First-principles data

Compound; Symmetry; Theory; Result
K2SiSeS2; C2/m; r²SCAN+rVV10; "average QTAIM atomic volume of K 21.9 Å3; average QTAIM atomic volume of Si 6.6 Å3; average QTAIM atomic volume of Se 42.6 Å3; average QTAIM atomic volume of S 36.2 Å3"
NiHgF6; R-3; r²SCAN+U shifted to the HSE06 gap; "RI at 589 nm (polarization ⊥ c) 2.05; refractive index nc at 589 nm 2.10"
Ga6ZrSc2; P6/mmm; DFT (r2SCAN); average imaginary part of the interband relative permittivity (800–2500 nm) 29
C2H2N6; P2_1/c; r²SCAN+rVV10; computed Eg^dir 3.72 eV
NbCu3Se2S2; Cmm2; DFT (r2SCAN); "elastic stiffness constant C44 20.4 GPa; elastic stiffness constant C55 20.1 GPa; elastic stiffness constant C66 37.6 GPa"
Zn2Au3Sr; P6/mmm; DFT (r2SCAN); "partial DOS of Sr 4d states at EF per eV and Sr atom 0.53; partial DOS of Au 5d states at EF per eV and Au atom 0.068; partial DOS of Zn 3d states at EF per eV and Zn atom 0.008"
La2Au4ZnAl3; P-4m2; DFT (r2SCAN); "per-atom electron population of the occupied Zn(3d) states 10; zinc 3d band centre (filled states only, Fermi level at zero) -7.39 eV; per-atom electron population of the occupied Al(3p) states 2.4; aluminum 3p band centre (filled states only, Fermi level at zero) -2.87 eV"
Na3TiP3O9N; P1; r²SCAN+U; net magnetization 0.06 Bohr magnetons per atom
Zn4AgY; F-43m; DFT (r2SCAN); electronic density of states at the Fermi level N(EF) 0.50 per eV per atom
KPuO6As; P-1; DFT (r2SCAN); net magnetization 0.22 Bohr magnetons per atom
SnZnKTe3; P2_1/m; r²SCAN+rVV10; "nearest-neighbour Zn–Te distance 2.65 Å; nearest-neighbour Sn–Te distance 2.93 Å; nearest-neighbour K–Te distance 3.56 Å"
SnNb2Ta; P4_2/mmc; DFT (r2SCAN); "partial DOS of Ta 5d states at EF per eV and Ta atom 1.16; partial DOS of Nb 4d states at EF per eV and Nb atom 1.25; partial DOS of Sn 5s states at EF per eV and Sn atom 0.028; partial DOS of Sn 5p states at EF per eV and Sn atom 0.26"
Zn2Cu6Mn; C2/m; DFT (r2SCAN); ρλ along the worst axis 18.0 ×10⁻¹⁶ Ω m²
VCrFrF6; Imma; r²SCAN+U; net magnetization 0.67 Bohr magnetons per atom
Al5ZnFe4; Pmmm; DFT (r2SCAN); "EFG tensor eigenvalue Vzz for Zn -3.69 ×10²¹ V/m²; ηQ(Zn) 0.30; Zn NQCC (absolute value) 10.9 MHz; highest Zn NQR frequency 3.21 MHz"
Ta3Sr2Ba5O15; I4; DFT (r2SCAN); computed bandgap energy 0.00 eV